Computed values

formula  symmetry  case  method  remark  result
hexagonal SnCdYb  P-62m  (10-10)-oriented surface, film 6.5 angstroms in thickness  DFT-PBEsol  -  work function 3.46 eV
In2Al2AsSb3  Cm  -  DFT-HSE06  -  computed gap between filled and empty levels 0.142 eV
BaSrTiSe4  P21/m  neutral Ba vacancy, 28-atom cell, from the pure elements  r²SCAN+D3(BJ)-ATM+SOC  doubtful: it includes the strain energy of another functional's geometry  formation energy 7.58 eV
Zr4Au4AlGa3  P-43m  -  DFT-PBEsol  -  volume 20.2 Å³/atom
trigonal AlLaSi<sub>2</sub>  P-3m1  (11-20)-oriented surface, film 4.2 angstroms in thickness  DFT-HSE06  doubtful: it includes the strain energy of another functional's geometry  surface energy 1.02 J/m2
tetragonal Zn<sub>2</sub>AuMg  I4/mmm  substitutional Cd impurity at the Zn site (CdZn), on 1 of 16 sublattice sites  DFT-PBEsol  doubtful  density of states within about 0.4 eV of the Fermi level 0.242 states/eV per atom
trigonal InHgTlCl<sub>6</sub>  P312  neutral Cl vacancy defect (VCl), 27 atoms/cell  DFT-r2SCAN  -  mean outward shift of the defect site's first shell of neighbours -0.117 Å; largest shift of a host atom 0.757 Å
6R-tantalum(IV) selenide  -  substitutional Sn impurity at the Se site (SnSe) (site 4 of 4), 25% Sn-doped  DFT-r2SCAN  -  density of states within about 0.4 eV of the Fermi level 0.456 states/eV per atom
hexagonal Pt<sub>3</sub>B  P6<sub>3</sub>22  substitutional C impurity at the B site (CB), on 1 of 6 sublattice sites  DFT-r2SCAN  -  lattice constant a 5.054 Å; lattice constant c 4.942 Å; mean distance from the doped site to its 6 nearest neighbours 2.098 Å; change in volume per atom -0.205 %
Co5Pd2  C2/m  -  PBEsol+DMFT  -  computed band gap 0.00 eV
tetragonal CaCs<sub>2</sub>I<sub>2</sub>Cl<sub>2</sub>  I4/mmm  -  PET-MAD-S 1.6 (machine-learned potential)  -  shear modulus (Hill average) 6.02 GPa; Young's modulus (Hill average) 15.66 GPa; elastic constant C11 27.81 GPa; elastic constant C12 0.83 GPa; elastic constant C13 7.72 GPa; elastic constant C33 31.42 GPa
ZrAg4  I4/m  (110) surface, 4.6 Å film  v2-sregTM  -  density of states within about 0.2 eV of the Fermi level 0.714 states/eV per atom
tetragonal Cu<sub>2</sub>AuSiS<sub>4</sub>  I-42m  -  r²SCAN-L  doubtful: it includes the strain energy of another functional's geometry  formation energy -0.40 eV/atom
CaAg2SiSe4  I222  (100) surface, 3.5 Å film  DFT-HSE06  -  computed smallest direct gap 2.843 eV
HgGeS  P3m1  (11-20) surface, 10.7 Å film  DFT-HSE06  -  computed band gap 1.41 eV
HfTi2VSi8  P1  neutral Si vacancy (next to 2 Hf, 2 Si and 4 Ti), 36-atom cell, from the pure elements  r²SCAN+SOC  doubtful: it includes the strain energy of another functional's geometry  formation energy 0.56 eV
I1 Na2 O6 Sc1  R-3, rhombohedral  -  r²SCAN+D3(BJ)  doubtful  hole mass (harmonic mean over directions) 3.436 m_e
SnTeS4  Pmn21  sheet, 2 layers  TASK  -  hole mass (harmonic mean over directions) 0.596 m_e
orthorhombic In<sub>3</sub>AlN<sub>4</sub>  Amm2  -  DFT-HSE06  -  volume 14.7 Å³/atom
trigonal H<sub>6</sub>Cu<sub>3</sub>ZnO<sub>6</sub>Cl<sub>2</sub>  P-3m1  neutral O vacancy defect (VO), 36 atoms/cell  DFT-r2SCAN  -  net spin moment of the cell 4 μB; largest spin moment on one atom 0.704 μB
rhombohedral Cu<sub>6</sub>Pt  R-3  neutral Pt vacancy defect (VPt), 28 atoms/cell  DFT-r2SCAN  -  mean outward shift of the defect site's first shell of neighbours -0.055 Å; largest shift of a host atom 0.066 Å
tetragonal Sn<sub>2</sub>ScLa<sub>9</sub>  P4/mmm  neutral La vacancy defect (VLa) (site 4 of 4), relative to the pure elements, supercell of 24 atoms  DFT-PBEsol  -  formation energy 1.35 eV
monoclinic Pt<sub>2</sub>ZrS<sub>2</sub>Se<sub>4</sub>  Cm  two-dimensional (2D) nanosheet, 1L  HSE06+D3  -  computed smallest direct gap 1.822 eV
monoclinic InAgMg<sub>2</sub>S<sub>4</sub>  Cm  -  DFT-PBEsol  doubtful  mean electronic relative permittivity 6.012; long-wavelength refractive index (mean over directions) 2.452
Au<sub>3</sub>Hf<sub>2</sub>  -  (110)-oriented film, t ≈ 7 Å, outermost Au atoms replaced with Cu  DFT-r2SCAN  -  computed band gap 0.00 eV
hexagonal NbTiCAs  P-6m2  -  DFT-PBEsol  -  lattice constant a 3.235 Å; lattice constant c 11.86 Å; density 7.033 g/cm³; mean distance to the nearest neighbour 2.287 Å; shortest distance between two atoms 2.158 Å
trigonal Hg<sub>2</sub>K<sub>2</sub>AsSb  P3m1  -  PET-OMat-S (machine-learned potential)  -  elastic constant C44 7.87 GPa; Poisson's ratio (Hill average) 0.239; longitudinal speed of sound in a polycrystal 2.642 km/s; transverse speed of sound in a polycrystal 1.547 km/s; elastic Debye temperature 157.5 K
CdZn7Se2Te6  Pmm2  -  DFT-HSE06  -  computed widest gap near the Fermi level 1.889 eV; computed gap between filled and empty levels 1.889 eV
hexagonal TaLaSi<sub>3</sub>  P6<sub>3</sub>/mmc  (11-20)-oriented surface, film 9.3 angstroms in thickness  HSEsol+SOC  -  computed band gap 0.00 eV
monoclinic Zr<sub>2</sub>Y<sub>3</sub>CaN<sub>6</sub>  C2/m  (100)-oriented surface, film 21.3 angstroms in thickness  HSE12s  -  density of states within about 0.2 eV of the Fermi level 0.122 states/eV per atom
Ti6InBi  Pm-3  neutral Bi-on-Ti antisite, 32-atom cell, from the pure elements  DFT-PBEsol  -  formation energy 0.69 eV
cubic SnNiRhHf  F-43m  (110)-oriented surface, film 9.0 angstroms in thickness  r²SCAN+rVV10  -  work function 4.24 eV